Simulation summary

We ran vdW-DF3-opt1 on BaMgAs$_2$ [No. 187] and found that its lowest zone-centre optic mode frequency (negative when imaginary) is -38.83 cm^-1.
When PbS$_2$ [No. 227] is calculated with MACE-MPA-0 (machine-learned potential), the lowest zone-centre optic mode frequency (negative when imaginary) is 31.38 cm^-1.
When WRh [P4/mmm] is calculated with PET-OMat-S (machine-learned potential), the lowest zone-centre optic mode frequency (negative when imaginary) is 134.5 cm^-1.
When ordered In$_{0.8}$Ga$_{0.2}$N [No. 71] is calculated with GGA-PBEsol, the lowest zone-centre optic mode frequency (negative when imaginary) is -168.7 cm^-1.
When MgAu2Ga [P4/mmm] is calculated with GGA-PBEsol, the lowest zone-centre optic mode frequency (negative when imaginary) is 32.77 cm^-1.
When CsPdO$_6$Br [No. 149] (same cell size and shape as CsPdO$_6$I) is calculated with r²SCAN, the lowest zone-centre optic mode frequency (negative when imaginary) is 47.22 cm^-1.
We ran vdW-DF3-opt1 on ordered YSc$_{0.5}$In$_{0.5}$N$_2$ [No. 123] and found that its lowest zone-centre optic mode frequency (negative when imaginary) is -157.4 cm^-1.
We ran GGA-PBEsol on Cs$_3$H$_2$F [No. 71] (+1.5% equibiaxial strain in (001), other strain components zero) and found that its lowest zone-centre optic mode frequency (negative when imaginary) is 36.72 cm^-1, its average electronic part of the relative permittivity is 2.938 and its long-wavelength refractive index n$_∞$ averaged over polarisation directions is 1.714.
When AgAsSnS$_4$ [No. 74] is calculated with GGA-PBEsol, the lowest zone-centre optic mode frequency (negative when imaginary) is 51.67 cm^-1.
We ran GGA-PBEsol on ordered Cs$_{0.5}$K$_{1.5}$Te [No. 115] and found that its lowest zone-centre optic mode frequency (negative when imaginary) is 44.90 cm^-1, its average electronic part of the relative permittivity is 3.596, its long-wavelength refractive index n$_∞$ averaged over polarisation directions is 1.896 and its linear birefringence (e-ray index minus o-ray index) is 0.005.
We ran HSE06 on TaNiSi [No. 216] and found that its lowest zone-centre optic mode frequency (negative when imaginary) is 238.6 cm^-1.
We ran r2SCAN+D3(BJ) on WMo2S5Te [P3m1] (-0.5% biaxial strain in the (0001) plane) and found that its lowest zone-centre optic mode frequency (negative when imaginary) is 22.48 cm^-1.